DFT results

## B4N3As (Pmm2), +0.5% biaxial strain in the (100) plane
MACE-MPA-0 (machine-learned potential) results
average volume per atom: 8 Å³ per atom